trigonal Al3SbAs2 (#164), P3m1 ordering, 33% unlike pairs by LDA (remark: doubtful: it includes the strain energy of another functional's geometry) -> energy relative to the P-3m1 order with 33% unlike pairs 3.129 meV/atom
trigonal SrY2S3 (#164), P3m1 ordering, 17% unlike pairs by MACE-MPA-0 (machine-learned potential) (remark: doubtful: a label or description may not fit the structure that was computed) -> energy relative to the P-3m1 order with 33% unlike pairs 9.665 meV/atom
In3AsSb2 (P-3m1), P3m1 order with 33% unlike pairs by MS-PBEl (remark: doubtful: it includes the strain energy of another functional's geometry) -> energy relative to the P-3m1 order with 33% unlike pairs 0.646 meV/atom
trigonal Ba3OS2 (#164), P-3m1 ordering, 17% unlike pairs by HSE -> energy relative to the P-3m1 order with 33% unlike pairs -1.091 meV/atom
trigonal Pb3S2Te (#164), P3m1 ordering, 17% unlike pairs by r²SCAN -> energy relative to the P-3m1 order with 33% unlike pairs 0.849 meV/atom
trigonal Sr2MgTe3 (#164), P3m1 ordering, 17% unlike pairs by WC (remark: doubtful: it includes the strain energy of another functional's geometry) -> energy relative to the P-3m1 order with 33% unlike pairs 3.814 meV/atom
Y3As2Bi (P-3m1), P3m1 order with 17% unlike pairs by LDA (remark: doubtful: it includes the strain energy of another functional's geometry) -> energy relative to the P-3m1 order with 33% unlike pairs -0.758 meV/atom
trigonal Sn3S2Se4 (#156) by LDA (remark: doubtful: it includes the strain energy of another functional's geometry) -> energy relative to the P-3m1 order with 33% unlike pairs -0.269 meV/atom